| Compound | Symmetry | Functional | Remark | Formation energy [eV per atom] |
|---|---|---|---|---|
| TiNbCo2Pt2Al2 | C222 | MACE-MPA-0 (machine-learned potential) | - | -0.66 |
| S4 Sn1 W1 | Pmmn | vdW-DF3-opt1 | doubtful: it includes the strain energy of another functional's geometry | -0.46 |
| Lu4 S1 Se3 | Pm-3m | r2SCAN+D4+SOC | doubtful: it includes the strain energy of another functional's geometry | -1.87 |
| Al2 O5 Sr2 | Ima2 | HSE06 hybrid DFT | - | -3.07 |
| S3 Se3 Sn2 Ta1 | P3m1 | r2SCAN+D3(BJ) | - | -0.66 |
| B2 Cd5 O14 P2 Zn1 | P1 | DFT (PBEsol) | - | -1.85 |
| Ba2 Cr2 Cu2 S1 Te5 | Pm | DFT (PBEsol) | - | -0.70 |
| B6 Lu1 Mg1 Sc1 | P-6m2 | r2SCAN+SOC | - | -0.62 |
| Ta8SeS3 | I4mm | MACE-MPA-0 (machine-learned potential) | doubtful: it includes the strain energy of another functional's geometry | -0.54 |
| Al1 Ga1 Ir1 Zr1 | Cmc2<sub>1</sub> | DFT (PBEsol) | - | -0.75 |
| Al1 B1 Cu4 Ga2 S8 | C2 | DFT-LDA | doubtful: it includes the strain energy of another functional's geometry | -0.67 |
| Cd2 Cu4 Se4 Sn1 Te4 Ti1 | Amm2 | HSE06 hybrid DFT | doubtful: it includes the strain energy of another functional's geometry | -0.49 |